Formula  System  Method  DOS near E<sub>F</sub> (about ±0.2 eV) [states/eV per atom]
intermetallic MgScNi  (001) slab, about 8 Å thick (on the ordered crystal's own axes)  DFT (PBEsol)  0.918